compound  case  theory  remark  quadrupole coupling C_Q of ¹⁷O [MHz]  field-gradient asymmetry η
a-InGaZnO4 cooled at a rate of 3 × 10¹² K/s  O atom (bonded to 1 In and 3 Zn; 3.76 Å from the defect) at interstitial H (charge -1; as a hydroxyl; nearest metals Ga at 2.4 Å, In at 2.5 Å, Zn at 2.6 Å, In at 2.6 Å and Ga at 3.5 Å)  r2SCAN  such values missed their lab check; a learned potential made the glass; metals trap two of the electrons, and in HSE06 such forms are almost never as stable as charge +1; includes a lasting rearrangement of the glass; the sign means little, as η is near 1  1.25  0.99